Simulation summary

An O atom (bonded to 2 In and 1 Ga; 3.87 Å from the defect) at interstitial H (charge +1; as a hydroxyl; nearest metals Ga at 2.4 Å, Ga at 2.5 Å, In at 2.5 Å, In at 2.6 Å and Zn at 3.3 Å) in amorphous InGaZnO4 (a-InGaZnO4) was studied in r²SCAN (remark: not checked against measurements; a learned potential made the glass; without the cell's charged background, about 0.2 eV higher per unit of positive charge; with the core hole its sign may differ), where its O 1s binding energy shift without final-state effects, relative to the O average in the defect-free film equals 0.27 eV and its ΔEB(O 1s, initial state) with respect to the same site in the defect-free cell equals 0.12 eV.